crystal  system  functional  remark  result
the reaction CHCHCCHCHCHCO* → CHCHCHCCHCH* + CO* on Rh(100)  -  rev-vdW-DF2  not checked against measurements  surface reaction energy ΔE, each adsorbate in its own cell -0.27 eV
adsorbate-free GaSb(110)  etch step (*Sb)2(*SbBr)GaBr → the surface without it + GaBr(g) (GaBr leaving; once the site has reacted with 1 Br2), 1.58 nm^2 surface supercell  rev-vdW-DF2//r2SCAN+rVV10  not checked against measurements; it's only for a move to another site  ΔE to the adsorbed final state, prior to desorption 0.60 eV
the reaction SiCl3* → SiCl2* + Cl* on Mo/Si-terminated tetragonal MoSi2(110)  -  RPBE//rev-vdW-DF2  not checked against measurements  surface reaction energy ΔE, each adsorbate in its own cell -0.32 eV
hydroxylated α-cristobalite SiO$_{2}$(101) with 4.9 single silanols per nm²  etch step (*NH)2(*O)SiF + HF(g) + NH3(g) → (*NH)(*O)SiF2···*NH2 + NH3(g) (HF adding across the Si-N back bond, with NH3 as the proton's relay; NH in place of two of the site's O neighbours), 1.63 nm^2 surface supercell  ωB97M-V//r2SCAN+rVV10 with a CCSD(T) cluster correction  not checked against measurements  E$_{rxn}$, isolated reactants to isolated products -0.45 eV; reaction energy from the separated reactants to the adsorbed products, before desorption -0.86 eV; energy to desorb the gaseous product 0.41 eV
the reaction CH3CH(CH3)CH3* → CH3CH(CH2)CH3* + H* on Al-terminated D023-ZrAl3(110)  -  rev-vdW-DF2  not checked against measurements  surface reaction energy ΔE, each adsorbate in its own cell 0.19 eV
SiH$_{2}$I$_{2}$* → SiH$_{2}$I* + I* step on Si-terminated NbSi$_{2}$(10-12) at a CH$_{3}$O precoverage of 7.8 nm⁻²  cell cross-section 1.53 nm^2  rev-vdW-DF2  not checked against measurements; the surface itself rearranges; it may split as it lands; the layer rearranges into a higher form than its reference, and a lower one may exist; an adsorbed state may be short-lived  surface reaction energy ΔE, each adsorbate in its own cell 0.76 eV
the reaction Ir(CH2CHCH2)(CO)3* → Ir(CO)3* + CH2CHCH2* on Ir(100)  -  RPBE//rev-vdW-DF2  this method puts whole depositions too far uphill  surface reaction energy ΔE, each adsorbate in its own cell -0.61 eV
reaction Al(CH3CH(CH2)CH3)2* + Ti(N(CH3)2)2Cl2* → Al(CH3CH(CH2)CH3)2Cl* + Ti(N(CH3)2)2Cl* on Al-terminated Al3Ti(110)  -  rev-vdW-DF2  this method puts whole depositions too far uphill  surface reaction energy ΔE, each adsorbate in its own cell 0.06 eV
dimer-reconstructed Si(100)-(2×1) surface with each dimer atom capped by one Br  etch step (*Si)2SiBr2 + Br(g) → (*Si)SiBr3 + *Si• (Br• breaking the Si-Si back bond; once the site has reacted with 1 Br2), 1.18 nm^2 surface supercell  HSE06-D3(BJ)//r2SCAN+rVV10  not checked against measurements; includes the strain of a crowded layer; one ligand starts as a bridge to another atom; other bonds change too; without the halogen atom's spin-orbit coupling  reaction energy ΔE$_{r}$ from the isolated reactants to the product -1.39 eV
otherwise adsorbate-free GaP(110)  reaction AsH2* → AsH* + H* (decomposition of an adsorbed fragment; the group's H moves to a surface P atom that is three or more bonds from its site, and its As atom bonds to a surface P atom that is three or more bonds from its site) at two bonded surface atoms (Ga-AsH2 and P-H), slab area 1.25 nm² per cell  HSE06-D3(BJ)//r2SCAN+rVV10  not checked against measurements  energy change of the reaction 1.52 eV
cleavage of Al(CH$_{3}$)$_{2}$ClI* into Al(CH$_{3}$)$_{2}$Cl* and I* on the Al/Cu-terminated (101) surface of θ-phase CuAl$_{2}$  -  RPBE//rev-vdW-DF2  this method puts whole depositions too far uphill  surface reaction energy ΔE, each adsorbate in its own cell -0.39 eV
Ta(110) whose terrace holds 0.8 F atoms per nm²  etch step *TaOF + *F → TaOF2(g) (the Ta is an adatom, and takes F from the terrace), 1.23 nm^2 surface supercell  RPBE//r2SCAN+rVV10  not checked against measurements; its electronic state is in doubt; the open-shell product is less sure  energy change of reaction through to fully separated products 3.34 eV